First-principles data

Within HSE06 + spin-orbit coupling, p-type transport in NaC3H2O3N3·H2O (No. 2) (remark: The holes are so heavy that they may hop rather than move in bands, which the calculation assumes) is found to have a Seebeck coefficient at 600 K (doping 1e+18 per cm³) of 803 μV/K, a Seebeck coefficient at 600 K (doping 1e+19 per cm³) of 605 μV/K, a Seebeck coefficient at 600 K (doping 1e+20 per cm³) of 406 μV/K and a Seebeck coefficient at 600 K (doping 1e+21 per cm³) of 206 μV/K.